DFT results

At the r2SCAN+rVV10 level, a Si dangling bond (backed by three Si, a centre of the Pb family) near the interface of Si2N2O/Si(001) (0.8 Å into the Si from interface 1, total charge 0, reaction: Si• + H2 → Si-H + H) (remark: one path at one site in one model; the released atom ends up bonded, not free; an end point may not be fully relaxed; the same calculation in HSE06 missed its lab check) shows a ΔE of reaction, isolated reactants to isolated products of 1.39 eV.